First-principles data

With DFT-PBE, we obtain for PbSiGe₂ [P3m1] (-3% biaxial strain parallel to (112̄0)) a volume of 26 Å³/atom.